First-principles data

r2SCAN predicts that 189Os Mössbauer spectroscopy of Li4GaOsO6 (No. 5) has a δ(Os) relative to the ¹⁸⁹Ir source of -0.21 mm/s. r²SCAN+U predicts that KFeO2 (No. 61) has an average net Bader charge per K atom of 0.85 e, an average net Bader charge per Fe atom of 1.77 e and an average net Bader charge per O atom of -1.31 e. r²SCAN+rVV10 gives Pd2RhSe6 (No. 12) a CIE L* of 78, a CIELAB a* (+ red, − green) of 0.00, a CIE b* of 0.00 and a CIELAB chroma C* of 0.00. r2SCAN predicts that Nb2Co3Pt2 (No. 12) has a Nb 4d partial density of states at the Fermi level per eV per Nb atom of 0.61, a Co 3d partial density of states at the Fermi level per eV per Co atom of 0.73 and a Pt 5d partial density of states at the Fermi level per eV per Pt atom of 0.23. r²SCAN+rVV10 predicts that EuIBr (Pnma) has an absolute value of the spin moment μ_S at the Eu site (SOC included) of 6.89 Bohr magnetons and a spin contribution to the total magnetic moment with SOC of 6.98 μB per formula unit. r2SCAN predicts that WPt6In (No. 123) has a C_abs/V of a small sphere in water (400–700 nm) of 8.1 μm²/μm³ and a C_abs/V of a small sphere in water (700–1350 nm) of 2.8 μm²/μm³. r²SCAN+rVV10 predicts that Rb3Sc3PaS8 (No. 166) has an effective valence band density of states (300 K) of 4.9e+20 per cm³, a VB1–VB2 splitting in the spin channel of the VBM of 2.21 eV and an energy separation between the spin-up and spin-down valence-band maxima of 2.14 eV. r2SCAN gives Gd5Sn3O (P63/mcm) a formation energy of -1.35 eV/atom. r2SCAN predicts that Er3NiGaS7 (P63) has an average net Bader charge per Er atom of 2.00 e, an average net Bader charge per Ni atom of 0.81 e, an average net Bader charge per Ga atom of 1.33 e and an average net Bader charge per S atom of -1.16 e. r²SCAN+rVV10 predicts that Pb2AcUS6 (No. 146) has an average net Bader charge per Pb atom of 1.11 e, an average net Bader charge per Ac atom of 2.11 e, an average net Bader charge per U atom of 2.21 e and an average net Bader charge per S atom of -1.09 e. r²SCAN+rVV10 gives K2MnPo2 (No. 72) a c-axis hole effective mass of 1.8 m_0, a m_h* (∥ a) of 9.2 m_0 and a hole effective mass along b of 11 m_0. r2SCAN gives MnNi2 (No. 63) a 3d-projected electron count per Mn site in the occupied bands of 5.7, a centre of gravity of the occupied Mn 3d states with respect to the Fermi energy of -2.57 eV, a 3d-projected electron count per Ni site in the occupied bands of 8.8 and a centre of gravity of the occupied Ni 3d states with respect to the Fermi energy of -2.12 eV.